Calculated properties

Formula & Symmetry & Case & Method & Remark & Result \\
\hline
ScPd5As & P4/mmm & Al substituting for As, 1 in 4 & r2SCAN-L & - & D(E) averaged from about 0.4 eV below to about 0.4 eV above E_F 0.214 states/eV per atom \\
La4Sn3 & I-43d & neutral lanthanum vacancy, Sn-rich case, periodic cell with 28 atoms & PET-OMAD-S (machine-learned potential) & - & defect formation enthalpy ΔH_f 1.0 eV \\
ordered Mg0.75Zn0.25O & P-43m & phosphorus at the oxygen position, sublattice concentration 1/16 & r2SCAN & - & a 4.626 Å; average distance from the impurity site to the 4 nearest atoms 2.362 Å; relative change in volume per atom 4.707 % \\
Pd5S2 (001) & C2/c & d_slab = 10.7 Å & HSEsol & - & calculated VBM–CBM gap 0.0 eV \\
Au3Cu2 (001) & Immm & d_slab = 15.0 Å & PBEsol & - & D(E) averaged from about 0.2 eV below to about 0.2 eV above E_F 0.296 states/eV per atom \\
BaFeN3 (010) & C2/m & d_slab = 8.9 Å & HSE06 & - & D(E) averaged from about 0.2 eV below to about 0.2 eV above E_F 0.067 states/eV per atom; spin polarisation of the electronic states near the Fermi level 99.99 %; largest local magnetic moment (spin contribution) 2.421 μ_B \\
Ba2Se3 (001) & P-1 & d_slab = 19.5 Å & r2SCAN & - & γ_surf 0.3 J/m^2 \\
MnCo5 (101) & P4/mmm & d_slab = 7.1 Å & r2SCAN & doubtful & work function φ 4.4 eV \\